With r²SCAN, we obtain for cesium iodate [R3m, rhombohedral] a density of 4.96 g/cm³, an energy above competing phases of -84 meV/atom and a cohesive energy of 3.11 eV/atom. Experiment gives CsIO3 (cubic, Pm-3m) a density of 4.85 g/cm³.
Calculations on InAl3P4 (indium aluminum phosphide) [P6_3mc, hexagonal] with r²SCAN yield a density of 3.06 g/cm³, an energy above competing phases of 11 meV/atom and a cohesive energy of 3.99 eV/atom.
Calculations on Ti3WC4 (titanium tungsten carbide) [Pm-3m, cubic] with r²SCAN yield a density of 7.71 g/cm³, an energy above competing phases of 25 meV/atom, a cohesive energy of 7.34 eV/atom and a states at Fermi level of 0.30 per eV per atom.
With r²SCAN, we obtain for Zr8O2N7 [R-3m, rhombohedral] a density of 6.79 g/cm³, an energy above competing phases of 207 meV/atom, a cohesive energy of 7.05 eV/atom and a states at Fermi level of 0.25 per eV per atom.
With r²SCAN, we obtain for In2TeO5 [Pnma] a density of 7.07 g/cm³, an energy above competing phases of 101 meV/atom and a cohesive energy of 4.14 eV/atom.
With r2SCAN+rVV10, we obtain for KSrCa3Co8GaGe7 [I4mm, tetragonal] a density of 5.53 g/cm³, an energy above competing phases of 77 meV/atom, a cohesive energy of 4.17 eV/atom and a states at Fermi level of 0.43 per eV per atom.
With MS2, we obtain for Ca4TiSn3O12 [R-3] a density of 4.77 g/cm³.
Calculations on ZrTa3S2 (zirconium tantalum sulfide) [P4/nmm, tetragonal] (spin polarisation off) with vdW-DF3-opt2 yield a density of 11.05 g/cm³ and a states at Fermi level of 0.475 per eV per atom.